DFT results

## Cs1 K2 O1 [P-1, triclinic]
r2SCAN+rVV10 results
zz component of the Cs electric-field-gradient tensor in its principal axis system: 11.8 ×10²¹ V/m²
asymmetry parameter η of the Cs EFG tensor: 0.33
magnitude of e²qQ/h at the Cs site: 0.983 MHz
max. NQR freq. (Cs): 0.208 MHz
zz component of the O electric-field-gradient tensor in its principal axis system: -0.76 ×10²¹ V/m²
asymmetry parameter η of the O EFG tensor: 0.59

## Ir2 Ti1 [C2/m, monoclinic]
DFT (r2SCAN) results
zz component of the Ti electric-field-gradient tensor in its principal axis system: 1.28 ×10²¹ V/m²
asymmetry parameter η of the Ti EFG tensor: 0.42
magnitude of e²qQ/h at the Ti site: 7.63 MHz
max. NQR freq. (Ti): 1.61 MHz